1. BiSbSe₂Te (P2₁/m): HSE06+D3 average volume per atom 30.1 Å³ per atom
2. SrHfP₂ (R3m): r²SCAN+rVV10+SOC electronic density of states near the Fermi level (within about 0.4 eV) 0.130 states/eV per atom
3. Zr₂Zn₂GaAl (P-6m2): PET-MAD-S 1.6 (machine-learned potential) (remark: without LO-TO splitting) top zone-centre optical mode 349 1/cm
4. IrCo₅Ni (I4mm): GGA-PBEsol lowest ω_opt(Γ) (< 0 if imaginary) 85.97 1/cm
5. SrAg₄ (I4/mmm): HSE calculated band gap 0.00 eV
6. Ta₃Te₄ (P6₃/m): optB88-vdW calculated band gap 0.00 eV
7. Rb₂NaMnO₄ (P2₁/m), point defect S_O (site 1 of 3), on 1 of 16 sublattice sites: GGA-PBEsol net spin magnetisation per cell 8 μ_B, largest single-site spin moment (m_max) 1.447 μ_B
8. (110)-oriented Ti₅Ru₄Rh surface (P4/mmm), 6.5 Å thick layer: HSE12 electronic density of states near the Fermi level (within about 0.2 eV) 0.456 states/eV per atom
9. Li7NbO6 (R3), neutral Nb interstitial, 28-atom cell: revTPSS calculated maximum bandgap in the neighbourhood of the Fermi energy 2.417 eV, calculated energy gap between occupied and unoccupied states 0.149 eV
10. (100)-oriented Sr₄Sb₂O surface (I4mm), 9.9 Å thick layer: AM05 ionization potential 2.14 eV
11. Mo3Co3Al2 (R32), (10-10) surface, 8.0 Å film: optB88-vdW (remark: doubtful: it includes the strain energy of another functional's geometry) E_surf 2.36 J/m²
12. Cd2HgS2Se (Imm2): Stillinger-Weber (force field) K0 59 GPa
13. CsYbI₃ (Pnma): HSEsol (remark: 4f levels left out) calculated band gap 5.02 eV
14. Y₄GaTeSe₂ (P2/m), point defect Va_Se[0] (site 2 of 2), 32-atom cell, chemical potentials of the pure elements: r²SCAN E_f 4.80 eV
15. A15 V3Sn (Pm-3n), Ir substituting for V, 1 in 24: SCAN+rVV10 electronic density of states near the Fermi level (within about 0.4 eV) 1.042 states/eV per atom
16. Y₃Sc₂ (R-3m): GGA-PBEsol stiffness matrix element C33 90.86 GPa, stiffness matrix element C44 23.95 GPa, νH 0.262, aggregate compressional wave velocity VP 4.314 km/s, polycrystalline shear wave velocity 2.451 km/s, θD^el 267.9 K
17. Zr₂In (P6₃/mmc), point defect Va_In[0], supercell of 36 atoms: r²SCAN mean radial displacement of the defect's first coordination shell (positive outward) -0.206 Å, largest displacement of a host atom 0.877 Å
18. (11-20)-oriented KZnP surface (P6₃/mmc), 10.1 Å thick layer: r²SCAN conduction band minimum below the vacuum level 2.37 eV
19. potassium lanthanum sulfide (KLaS₂) (R-3m), (11-20) face, 8.5 Å thick layer: HSE12s calculated direct gap Eg,dir 3.442 eV
20. SrPb₂Te₂Se (Immm): GGA-PBEsol aggregate compressional wave velocity VP 3.258 km/s, polycrystalline shear wave velocity 1.810 km/s, θD^el 187.8 K
21. Au6AgSn (P-6m2), neutral Au vacancy (site 2 of 2), 24-atom cell: r²SCAN mean radial displacement of the defect's first coordination shell (positive outward) -0.055 Å, largest displacement of a host atom 0.199 Å
22. (001)-oriented EuIn₂Ir₄Ge₄ surface (I-42m), 8.7 Å thick layer: GGA-PBEsol electronic density of states near the Fermi level (within about 0.2 eV) 0.992 states/eV per atom, degree of spin polarisation around EF 47.50 %, largest single-site spin moment (m_max) 6.745 μ_B
23. SbTeBr (P3m1), 2D sheet, layer number N = 1: HSE06+D3(BJ) (remark: doubtful) conduction band minimum below the vacuum level 4.80 eV
24. Ta3TiRu2Rh2Co4Al4 (Fmm2): r²SCAN net magnetic moment μ 0.31 Bohr magnetons per atom
25. LuCo₂Ge₂ (I4/mmm): r²SCAN lattice parameter a 3.878 Å, c lattice constant 9.988 Å
26. Ba₃Hf₂ZrO₉ (P-3m1), point defect Va_Ba[0] (site 2 of 2), 45-atom cell, chemical potentials of the pure elements: GGA-PBEsol E_f 8.71 eV
27. CsKIn₂I₄ (P2/m): LDA calculated maximum bandgap in the neighbourhood of the Fermi energy 1.936 eV, calculated energy gap between occupied and unoccupied states 1.936 eV
28. Tl₂HgBr₄ (C2/m): r²SCAN electron effective mass 0.53 m_e
29. Li₄HF₃ (Pm-3m): HSE12s calculated maximum bandgap in the neighbourhood of the Fermi energy 8.811 eV, calculated energy gap between occupied and unoccupied states 8.811 eV
30. Sc4SiTe3 (I4/mmm), Sb substituting for Si, 1 in 4: HSE substitution energy E_sub -0.82 eV
31. YbPd₃Pt₂ (Cmmm): LAK (remark: doubtful: it includes the strain energy of another functional's geometry) formation energy per atom -0.54 eV atom⁻¹
32. V₄Co₃Os (Im-3m): GGA-PBEsol magnetocrystalline anisotropy energy per unit volume (positive values favor an easy axis) 0.000 MJ/m³, orbital magnetic moment of the most magnetic element 0.045 μ_B, E_mix (ref. VCo and VOs, both Pm-3m) -19.11 meV/atom, νH 0.348, aggregate compressional wave velocity VP 6.078 km/s, polycrystalline shear wave velocity 2.938 km/s